Calculated properties

When a pair made of hafnium on the indium site and an indium vacancy in c-indium oxide (charge -1, spin 1/2, on the In site with 6 O at a mean 2.18 Å and the In site with 6 O at a mean 2.19 Å, about C1 symmetry, nucleus: O with 4 In at 2.14 to 2.27 Å, 2.67 Å from the atom with the most spin) is calculated with HSE06 (remark: this charge is never the stable one), the smallest-magnitude principal value of the ¹⁷O hyperfine tensor is 3.41 MHz, the ¹⁷O HFC principal value Aii (second largest in magnitude) is 3.78 MHz, the ¹⁷O principal hyperfine coupling constant (largest in magnitude) is -18.6 MHz and the core correction A1c to the ¹⁷O Fermi-contact hyperfine coupling is 5.96 MHz.

We ran optB86b-vdW on r²SCAN geometries on gold diffusion via vacancies in titanium tantalum nitride TiTaN2 in I4_1/amd, no. 141 (ordered compound, not a random alloy, X_N–V_N pair (X = migrating atom)) (remark: not checked against measurements; activation energies built on it missed their lab check) and found that its diffusion barrier along [010] is 2.91 eV, its Em (3D), upper bound is 2.97 eV and its highest transition-state energy among the impurity hops, referenced to the ground-state impurity–vacancy complex is 2.34 eV.